DFT results

r²SCAN gives ordered ZnSe0.5S0.5 (P-4m2) a theoretical lowest direct bandgap of 2.15 eV. r²SCAN gives SnBaTeO6 (P312) a G of 41 GPa and a Young modulus of 108 GPa.